Computed values

Within DFT (PBEsol), the (11-20) face of alpha-LiAlO<sub>2</sub> (film thickness 7.0 Å) is found to have an electron affinity χ of 2.39 eV.
An ultrathin sheet of Sb<sub>2</sub>STe<sub>2</sub> was studied in HSEsol (remark: doubtful), where its electron affinity χ equals 4.79 eV.
Within HSE06@PBE, a sheet of Ga2SeS in R3m (1 layer) (remark: doubtful) is found to have an electron affinity χ of 3.62 eV.
Within WC, the (110) face of cubic AlP (film thickness 17.5 Å) is found to have an electron affinity χ of 4.45 eV.
The (10-10) face of NaBaP in P-62m (film thickness 6.8 Å) was studied in DFT (PBE), where its electron affinity χ equals 2.06 eV.
In the lab, ZnTe (cubic, F-43m) shows an electron affinity of 3.5 eV. Within DFT-LDA, the (110) face of zinc-blende ZnTe (film thickness 12.7 Å) is found to have an electron affinity χ of 3.57 eV.
Within PBE+D3(BJ), the (010) face of GeSiN<sub>2</sub>O in Cm (film thickness 4.5 Å) is found to have an electron affinity χ of 5.65 eV.
The (100) face of ordered Mg<sub>0.8</sub>Zn<sub>0.2</sub>O in C2/m (film thickness 12.9 Å) was studied in DFT (PBEsol), where its electron affinity χ equals 4.06 eV.